First-principles data

| formula | symmetry | functional | remark | Pugh ratio (K/G) | speed of longitudinal sound waves [km/s] | shear sound velocity [km/s] | average sound velocity [km/s] | Debye temperature [K] | minimum lattice thermal conductivity [W m⁻¹ K⁻¹] |
|---|---|---|---|---|---|---|---|---|---|
| SrGeRuO₆ | P3̄1c | r2SCAN | - | 2.68 | 5.66 | 2.82 | 3.17 | 398 | 1.1 |
| MnPdTe₄ | C2/m | r2SCAN+rVV10 | metallic, and in good metals electrons carry most of the heat | 2.26 | 3.22 | 1.70 | 1.90 | 193 | 0.43 |
| Sr₂MnTiO₅ | Ima2 | r2SCAN+U | - | 2.00 | 6.46 | 3.54 | 3.94 | 491 | 1.3 |
| CoRu₃Ga₄ | P4/mmm | r2SCAN | metallic, and in good metals electrons carry most of the heat | 2.11 | 5.77 | 3.11 | 3.47 | 438 | 1.2 |